4H-SiC (space group P63mc), In_C defect, 4H, hex. C site, net charge -1, 1E+20 defects/cc, excl. free-carrier scattering, orientation avg. by PBEsol (partly with r²SCAN force constants) + T-matrix and Boltzmann transport (remark: the same calculation in r2SCAN missed its lab check on dopants that give free carriers; the defect's scattering is probably a little low; from a small supercell, whose images affect the defect strongly) -> lattice thermal conductivity at 300 K (with only the defect's force-constant change) 217 W/(m K)
(001)-oriented ferroelectric KNbO3 film (P4mm) sandwiched between short-circuited TiN(001) electrodes, 17 cation planes thick, ending in KO, rock-salt TiN strained to fit the film, abrupt single-domain model, polarity named as it started, planes counted from the interface that the polarization points away from by r²SCAN+rVV10 (remark: not checked against measurements; the electrode is strained by up to 6.0%; the film lost most of its polarization as it relaxed) -> mean cation Bader charge in cation plane 13 0.83 e, mean cation Bader charge in cation plane 14 2.81 e, mean cation Bader charge in cation plane 15 0.83 e, mean cation Bader charge in cation plane 16 2.77 e, mean cation Bader charge in cation plane 17 0.80 e
V_N near the Si3N4/GaN interface on the polar faces of GaN, interface 1, GaN (0001) (Ga face)/amorphous Si3N4, d = 3.7 Å into the Si3N4, site bonded to 3 Si atoms by TASK (remark: one site in one model; a metastable level in HSE06; the defect moves or rebonds away from this site; includes a wider rearrangement of the stack; not converged with the cell's size; the same calculation in HSE06 missed its lab check) -> transition level above valence band of GaN (+1/0) 2.21 eV, transition level above valence band of GaN (0/-1) 1.84 eV
Al1 Ni1 (space group Pm-3m), defect pair formed by two off-centre O-on-Ni substitutionals, CsCl-type lattice, 108-site simulation cell, r(O–O) = 2.52 Å, nominal site separation 4.05 Å, O coordination shells of 4 Al + 1 Ni each, sharing 2 host atoms by r2SCAN (remark: not checked against measurements; may include binding to the vacancy beside O; the interaction reaches far, so further shells and periodic images may matter) -> binding energy (positive if they attract) 0.505 eV
gas-phase dissociative ionization e⁻ + ZnH(NEt2) → ZnH + NEt2⁺ (rearranged) + 2 e⁻ by r²SCAN-D4//ωB97X-D3(BJ) (remark: not checked against measurements) -> thermochemical threshold energy at 0 K 8.13 eV
gas-phase reaction InCl2(NEt2) → InCl(NEt2) + Cl by a collision-limit estimate on ωB97M(2)//PBE0-D3(BJ) (remark: not checked against measurements) -> log10 of an upper bound on the high-pressure rate constant in s⁻¹ (200 °C) -23.4, log10 of an upper bound on the high-pressure rate constant in s⁻¹ (300 °C) -16.3, log10 of an upper bound on the high-pressure rate constant in s⁻¹ (400 °C) -11.3
free-standing (100) slab of polar orthorhombic (Pca21) Hf0.5Zr0.5O2 with 8 cation layers, P ∥ c, alt. Hf/Zr planes, O swapped for 2 F on both sides, 2× per side per 26 Å² by r²SCAN+rVV10 (remark: not checked against measurements) -> mean bond length of F bound to 1 cation (at the polarization's positive face) 1.90 Å, mean Bader charge of F bound to 1 cation (at the polarization's positive face) -0.67 e, mean bond length of F bound to 2 cations (at the polarization's positive face) 2.09 Å, mean Bader charge of F bound to 2 cations (at the polarization's positive face) -0.73 e, mean bond length of O bound to 3 cations (at the polarization's positive face) 2.12 Å, mean Bader charge of O bound to 3 cations (at the polarization's positive face) -1.33 e
anatase TiO2 (space group I41/amd), Pt_i defect by r²SCAN with HSE06 band edges (remark: a lower state may be missing; an unsure finite-size correction; the carriers may be the host's own; a charge may not be stable; such peaks were too low in GaN) -> emission peak if radiative (electron capture at charge +5) 2.54 eV
a-Si3N4 surface at coverages of 4.3 nm⁻² for NH2 and 4.3 nm⁻² for NH, intact adsorbed SiHCl3, adsorption density 0.86 nm⁻² by r²SCAN on r²SCAN+rVV10 geometries (remark: one small patch, and a learned potential made the glass; the surface is metastable, as it has a lower form) -> shift of the vacuum level by the adsorbate (relative to the adsorbate-free surface) 1.11 eV
thermal ALD of Ni2Si on Ni-terminated δ-Ni2Si(100) (axes b < a < c) from Ni(tmeda)Cl2, then Si2Cl6, then H2, doses: 10 Pa for 2 s then 100 Pa for 10 s then 100 Pa for 10 s, with 5 s purges, tmeda: tetramethylethylenediamine by a mean-field microkinetic model on r²SCAN+rVV10//rev-vdW-DF2 (worse than guessing on published processes) (remark: this model missed its lab check; growth from the precursor alone may be false; the model has no sink for the precursor's carbon, so any that stays limits growth; the precursor may be bound too weakly, as this method favours another spin; self-limited growth) -> net Ni growth per cycle (100 °C) 1.0 atoms/nm², net Si growth per cycle (100 °C) 0.49 atoms/nm²
Ga1 P1 (space group F-43m), substitutional Y on the Ga sublattice at an anti-phase boundary on (110), after lateral translation from the ideal structure, q = 0, ΔE = E(defect at fault) − E(defect in bulk) by PBEsol on rescaled r²SCAN geometries (VASP) (remark: not checked against measurements; the reference site may not be converged) -> site energy (0.9 Å from the fault's middle, beside 3 P and 1 Ga) 0.468 eV, site energy (2.9 Å from the fault's middle, beside 4 P) -0.269 eV
CdI2-type HfS2, Ta_Hf defect by HSE06 (remark: a charge may not be stable; this method missed its lab check on levels) -> emission width at 300 K (hole capture at charge 0) 0.33 eV
Mg-doped antipolar orthorhombic Pbca ZrO2 with 3.12% Mg on the cation sites and 1.56% charge-compensating O vacancies on the O sites, epitaxial constraint: polar phase (001), biaxial strain -1%, orientation of lowest energy for this phase, 1 SQS, Zr31MgO63 by HSE06 on r²SCAN+rVV10 geometries (remark: not checked against measurements) -> energy relative to the polar Pca21 film -10.0 meV per formula unit
gas-phase dissociative electron attachment e⁻ + SiMe3(NEtMe) → SiMe2(NEtMe) + CH3⁻ by r²SCAN-D4//ωB97X-D3(BJ) (remark: not checked against measurements) -> thermochemical threshold energy at 0 K 3.65 eV
Cl_O defect in a-In-Ga-O (In/Ga = 1/1), oxygen position formerly bound to one gallium (1.83 Å) and two indium atoms (2.09, 2.10 Å) by HSE06 (remark: a learned potential made the glass; not checked against measurements; one site in one model) -> reaction energy of filling the O vacancy (negative if favourable) (from ½Cl2, charge 0 when empty and +1 when filled, Fermi level at the conduction band minimum) -1.73 eV, reaction energy of filling the O vacancy (negative if favourable) (from ½Cl2, charge +2 when empty and +1 when filled, Fermi level at the conduction band minimum) -1.11 eV
free-standing (111) slab of polar orthorhombic (Pca21) HfO2 with 5 cation layers, P ∥ c, 5 H2O(ads) per face, 45 Å² cell by r²SCAN+rVV10 (remark: not checked against measurements) -> mean cation Bader charge in cation layer 1 (counted from the polarization's positive face) 2.66 e, mean cation Bader charge in cation layer 2 (counted from the polarization's positive face) 2.66 e, mean cation Bader charge in cation layer 3 (counted from the polarization's positive face) 2.66 e, mean cation Bader charge in cation layer 4 (counted from the polarization's positive face) 2.66 e, mean cation Bader charge in cation layer 5 (counted from the polarization's positive face) 2.67 e
gas-phase reaction AlCpCl2 → AlCpCl + Cl by a collision-limit estimate on ωB97M-V//PBE0-D3(BJ) (remark: not checked against measurements) -> log10 of an upper bound on the high-pressure rate constant in s⁻¹ (200 °C) -36.1, log10 of an upper bound on the high-pressure rate constant in s⁻¹ (300 °C) -26.8, log10 of an upper bound on the high-pressure rate constant in s⁻¹ (400 °C) -20.4
C (space group Fd-3m), (111)[11-2] shear with a fixed superimposed hydrostatic pressure of 8 GPa, other stresses relaxed to their hydrostatic values, stress and strain in excess of the hydrostatic preload by r2SCAN -> true shear stress (at 1.4% shear strain) 7.44 GPa, true shear stress (at 3.5% shear strain) 18.3 GPa, true shear stress (at 7% shear strain) 35.2 GPa, true shear stress (at 10.5% shear strain) 50.5 GPa, true shear stress (at 14% shear strain) 64.2 GPa, true shear stress (at 17.5% shear strain) 76.1 GPa
Ga1 N1, Zn_i defect, defects of charge +2 at 1 × 10²⁰ cm⁻³, no scattering by free electrons or holes by PBEsol (partly with r²SCAN force constants) + T-matrix and Boltzmann transport (remark: the same calculation in r2SCAN missed its lab check on dopants that give free carriers; the defect's scattering is probably a little low) -> lattice thermal conductivity at 300 K (perpendicular to c) 95.7 W/(m K), lattice thermal conductivity at 300 K (along c) 90.4 W/(m K)
non-crystalline In-Zn oxide of metal composition In:Zn = 2:1, O atom (bonded to 2 In and 2 Zn; 3.17 Å from the defect) at an O vacancy (charge +2; the missing O was bonded to 1 In and 3 Zn; nearest metals Zn at 2.0 Å, Zn at 2.0 Å, Zn at 2.3 Å, In at 2.7 Å and In at 3.3 Å) by HSE06 on r²SCAN geometries (remark: such values missed their lab check; a learned potential made the glass) -> quadrupole coupling C_Q of ¹⁷O 3.30 MHz
amorphous SiO2 with 4.1 OH/nm², reaction O-H* + Hf(OiPr)4 → O-Hf(OiPr)3* + iPrOH (Hf(OiPr)4 = tetraisopropoxohafnium) at a full inhibitor layer of (dimethylamino)trimethylsilane (bound by SiMe3(NMe2) + H* → SiC3H9* + C2H7N; 2.8 per nm²), supercell area of 1.45 nm² by optB88-vdW//r²SCAN+rVV10 (remark: not checked against measurements; one patch of a glass that a learned potential made; the slab has a lower form) -> transition-state energy (relative to the separated reactants) 0.15 eV, activation barrier (from the adsorbed state) 1.33 eV, shift of the transition-state energy by the inhibitor (inhibited less uninhibited surface, each at its best site) 1.75 eV, reaction energy (from the separated reactants to the adsorbed products) 0.02 eV, reaction energy (from the separated reactants to the separated products) 0.18 eV
zinc-blende CdS (space group F-43m), La_Cd defect, using elemental reference phases for the atomic chemical potentials by HSE06 (remark: a hybrid suits this metal reservoir poorly; not checked against measurements) -> formation energy with Fermi level in mid gap -3.38 eV, most stable charge with Fermi level in mid gap 1 e, formation energy with Fermi level at valence band top (charge +1) -4.43 eV
aqueous-phase [Ti(C2H7O7P2)(OH)(H2O)3]2+, octahedral, singlet, ligand bound by 2 phosphoryl O, protonated at alcohol O and phosphoryl O ×3; ligand, in any protonation state: 1-hydroxyethane-1,1-diphosphonate by B3LYP-D4/C-PCM with no outer waters -> O-H bond length of the most positive H 0.976 Å, zero-point energy 545.5 kJ/mol, coordination number of Ti 6
amorphous In-Zn oxide (In:Zn = 1:3), O atom (neighbours Zn at 2.05 Å (which has 4 O), Zn at 2.05 Å (4 O), Zn at 2.13 Å (3 O), In at 2.16 Å (5 O); 1.91 Å from the defect) at an O vacancy (charge 0; the missing O was bonded to 1 In and 3 Zn; nearest metals Zn at 1.4 Å, Zn at 1.8 Å, In at 2.0 Å, Zn at 2.5 Å and Zn at 3.1 Å) by r²SCAN with half a core hole (remark: such values missed their lab check; a learned potential made the glass; the structure isn't a minimum in HSE06) -> shift of the onset of the O K-edge absorption (relative to the same atom without the defect) -1.02 eV, shift of the centroid of the O K-edge absorption (relative to the same atom without the defect) -0.29 eV